{"formula": "interstitial O near the interface of Al2O3 on GaN(0001)", "case": "3.1 Å into the amorphous Al2O3 from interface 1, the Ga face, (0001), of GaN against Al2O3, bonded to 2 Al + 1 O at charge 0, bonded to 3 Al at charge -2", "xc": "r2SCAN", "remark": "one site in one model; the same calculation in HSE06 missed its lab check", "transition level above valence band of GaN (0/-2) [eV]": 0.40}
{"formula": "V_N defect in the interface region of SiO2 on GaN(1-100)", "case": "4.4 Å into the GaN from interface 2, at a site bonded to 4 Ga", "xc": "HSE06", "remark": "one site in one model; a metastable level; this method missed its lab check", "transition level above valence band of GaN (+3/+2) [eV]": 0.37, "transition level below conduction band of GaN (+3/+2) [eV]": 2.84, "transition level above valence band of amorphous SiO2 (+3/+2) [eV]": 1.64, "transition level below conduction band of amorphous SiO2 (+3/+2) [eV]": 5.83, "transition level above valence band of GaN (+2/+1) [eV]": 0.33, "transition level below conduction band of GaN (+2/+1) [eV]": 2.88}
{"formula": "N vacancy near the interface of Si3N4 on the polar faces of GaN", "case": "4.0 Å into the amorphous Si3N4 from interface 2, the N face, (000-1), of GaN against Si3N4, at a site bonded to 3 Si", "xc": "HSE06", "remark": "one site in one model; a metastable level; this method missed its lab check", "transition level above valence band of GaN (+2/+1) [eV]": 1.21, "transition level below conduction band of GaN (+2/+1) [eV]": 2.00, "transition level above valence band of amorphous Si3N4 (+2/+1) [eV]": 0.81, "transition level below conduction band of amorphous Si3N4 (+2/+1) [eV]": 3.63}
{"formula": "V_N near the interface of coherently strained Al0.25Ga0.75N on GaN(0001)", "case": "6.2 Å into the GaN from interface 2, the N face, (000-1), of GaN against Al0.25Ga0.75N, at a site bonded to 4 Ga", "xc": "HISS", "remark": "one site in one model; the same calculation in HSE06 missed its lab check", "transition level above valence band of GaN (+3/+1) [eV]": 0.87, "transition level above valence band of GaN (+1/0) [eV]": 3.61, "transition level above valence band of GaN (0/-1) [eV]": 3.67}